Simulation summary

formula & case & method & remark & result \\
\hline
otherwise H-covered Si0.25Ge0.75(001)-2×1 & band of the symmetric Si-B stretch of BH2 bonded to two Si (one mode per cell) at the reacting site after the step B2H6(g) → BH3* + BH3(g) (at the two atoms of one dimer (bare Si and bare Si)), 2.5 nm² cell & r2SCAN+rVV10 & not checked against measurements; the product may have lower forms & infrared intensity (per cell, field normal to the surface) 0.3 km/mol \\
bare Cu(110) & band of the symmetric Cu-O stretch of O bonded to two Cu and Mo (one mode per cell) at the reacting site after the step MoO2Cl2 → MoO2Cl* + Cl*, 1.1 nm² cell & rev-vdW-DF2 & not checked against measurements; the product may have lower forms & infrared intensity (per cell, field normal to the surface) 1.4 km/mol \\
amorphous SiO$_2$ with a surface OH density of 4.1 nm⁻² & band of the antisymmetric deformation of CH3 bonded to O (6 modes per cell) at the reacting site before the step O-H* + O-Hf(OMe)3* → (O)2Hf(OMe)2* + MeOH (earlier: Hf(OMe)4 monomer binds at O-H and loses OMe as MeOH), 1.5 nm² cell & r2SCAN+rVV10 & not checked against measurements; one small patch, and a learned potential made the glass & infrared intensity (per cell, field normal to the surface) 4.4 km/mol \\
aminated monoclinic HfO2(001), with 3.8 bridging NH2 and 3.8 bridging OH per nm² & band of the scissor of NH2 bonded to two Hf (2 modes per cell) at the reacting site before the step N-H* + MoO2Cl2 → N-MoO2Cl* + HCl, 1.1 nm² cell & rev-vdW-DF2 & not checked against measurements & infrared intensity (per cell, field normal to the surface) 41 km/mol \\
amorphous InGaZnO$_4$ with a surface OH density of 6.9 nm⁻² & band of the O-H stretch of hydrogen-bonded OH bonded to two Zn (one mode per cell) at the reacting site after the step O-H* + O-ZnEt* → (O)2Zn* + C2H6 (earlier: ZnEt2 binds at O-H and loses Et as C2H6), 1.2 nm² cell & r2SCAN+rVV10 & not checked against measurements; one small patch, and a learned potential made the glass; the product may have lower forms & infrared intensity (per cell, field normal to the surface) 19 km/mol \\
hydroxylated α-Al$_2$O$_3$(0001) surface with 15.3 bridging OH groups per nm² & band of the bend of OH bonded to two Al (the higher in wavenumber of 2 such; one mode per cell) at the reacting site after the step O-H* + RuCp2 → O-Ru(C5H5)* + CpH, 1.4 nm² cell & GGA-PBEsol & not checked against measurements; the product may have lower forms; less sure, as it couples to atoms that were held; rough, from few k-points & infrared intensity (per cell, summed over both in-plane directions) 240 km/mol \\
bare Ru(0001) & band of the symmetric W-C stretch of C bonded to O and W (one mode per cell) at the reacting site before the step W(CO)5* → W(CO)4* + CO* (earlier: W(CO)6 dissociates at its bond to CO), 1.0 nm² cell & rev-vdW-DF2 & not checked against measurements & infrared intensity (per cell, field normal to the surface) 2.7 km/mol \\
bare Mo(110) & band of the symmetric Mo-O stretch of OH bonded to three Mo (one mode per cell) at the reacting site after the step H2O → OH* + H* (H2O dissociates at a bond to H), 1.1 nm² cell & r2SCAN+rVV10 & not checked against measurements; the product may have lower forms & infrared intensity (per cell, field normal to the surface) 0.5 km/mol \\
β-Si$_3$N$_4$(0001) surface terminated with 6.0 NH$_2$ and 6.0 NH per nm² & band of the antisymmetric deformation of CH3 bonded to C (mixed with the scissor of CH2 bonded to C and N; 2 modes per cell) at the reacting site after the step N-Hf(NH2)(NEtMe)2* + NH3 → N-Hf(NH2)2(NEtMe)* + HNEtMe (earlier: Hf(NEtMe)4 binds at N-H and loses NEtMe as HNEtMe, then NH3 replaces the grafted group's NEtMe with NH2, releasing HNEtMe), 1.5 nm² cell & r2SCAN+rVV10 & not checked against measurements; the product may have lower forms & infrared intensity (per cell, field normal to the surface) 4.4 km/mol \\
Co(0001) with no preadsorbed species & band of the S-C stretch of CH2 bonded to C and S (one mode per cell) at the reacting site after the step EtSH → SEt* + H* (EtSH dissociates at a bond to H), 0.8 nm² cell & rev-vdW-DF2 & not checked against measurements; the product may have lower forms & infrared intensity (per cell, field normal to the surface) 0.0 km/mol \\
(10$\bar{1}$0) face of AlN whose topmost Al atoms each carry one NH$_2$ and whose topmost N atoms each carry one H & band of the antisymmetric N-H stretch of NH2 bonded to Hf (2 modes per cell) at the reacting site before the step N-H* + N-Hf(NH2)3* → (N)2Hf(NH2)2* + NH3 (earlier: HfCl4 binds at N-H and loses Cl as HCl, then NH3 replaces the grafted group's Cl with NH2, releasing HCl (three times)), 0.9 nm² cell & GGA-PBEsol & not checked against measurements; another conformer than in r2SCAN+rVV10; rough, from few k-points & infrared intensity (per cell, summed over both in-plane directions) 13 km/mol \\
bare Si(001)-2×1 & band of the Si-H stretch of SiH bonded to three Si (one mode per cell) at the reacting site after the step Si2H6(g) → Si2H5* + H* (at neighbouring atoms of two dimers in one row (bare Si and bare Ge)), 2.4 nm² cell & r2SCAN+rVV10 & not checked against measurements; the product may have lower forms & infrared intensity (per cell, field normal to the surface) 10 km/mol \\
Al(111) with no preadsorbed species & band of the antisymmetric N-C stretch of CH3 bonded to N (one mode per cell) at the reacting site after the step SiMe3(NMe2) → SiMe3* + NMe2*, 1.1 nm² cell & r2SCAN+rVV10 & not checked against measurements; the product may have lower forms & infrared intensity (per cell, field normal to the surface) 0.0 km/mol \\
bare β-Ga2O3(010) & band of the symmetric Si-C stretch of CH3 bonded to Si (one mode per cell) at the reacting site after the step SiMe3(NMe2) → SiMe3* + NMe2*, 1.4 nm² cell & GGA-PBEsol & not checked against measurements; the product may have lower forms & infrared intensity (per cell, field normal to the surface) 1.2 km/mol \\
clean germanium (100) surface with p(2×2) dimer buckling & band of the C-C stretch of CH3 bonded to C (mixed with the N-C stretch of CH2 bonded to C and N; the 3rd highest in wavenumber of 3 such; one mode per cell) at the reacting site after the step Hf(NEtMe)4 → Hf(NEtMe)3* + NEtMe*, 1.3 nm² cell & rev-vdW-DF2 & not checked against measurements; the product may have lower forms & infrared intensity (per cell, field normal to the surface) 2.8 km/mol \\
Ir(111) with no preadsorbed species & band of the skeletal bend at CH bonded to two C and Ru (the lower in wavenumber of 2 such; 3 modes per cell) at the reacting site after the step Ru(EtCp)2 → C14H17Ru* + H* (Ru(EtCp)2 dissociates at a C-H bond of an ethyl's CH3), 1.0 nm² cell & GGA-PBEsol & not checked against measurements; the product may have lower forms & infrared intensity (per cell, field normal to the surface) 12 km/mol \\